Simulation summary

RPBE//rev-vdW-DF2 gives the reaction Ru(CH2CHCHCH2)(PhEt)* + O* → Ru(PhEt)* + CH2CHCHCH2O* on Ru(0001) (PhEt: ethylbenzene) (remark: this method puts whole depositions too far uphill) a reaction energy (each species adsorbed separately) of -0.46 eV. HSE06 + one-dimensional multiphonon theory gives the point defect Ir<sub>Al</sub> in α-aluminium oxide (overall spin moment 3 μB when the defect charge is +3, 2 μB when it is +2) (remark: the repulsion is overstated; such values missed their lab check badly, and real capture can be far faster) a direct multiphonon capture cross-section at 300 K (hole capture at charge +2) of 2.7e-23 cm², a direct multiphonon capture cross-section at 450 K (hole capture at charge +2) of 2.8e-22 cm², a direct multiphonon capture coefficient at 300 K (hole capture at charge +2) of 2.1e-16 cm³/s and an activation energy of the capture cross-section near 300 K (hole capture at charge +2) of 0.15 eV.